Simulation summary

compound, symmetry, functional, calculated smallest direct gap [eV]
Sb₂TlO₄F, C2/m, B3PW91, 2.479
AgInAt₄, I-4, r2SCAN+D4, 1.671